r²SCAN gives Ca2SiGeO6 (No. 225) (remark: doubtful) a hole conductivity effective mass (directional harmonic mean) of 0.912 m0.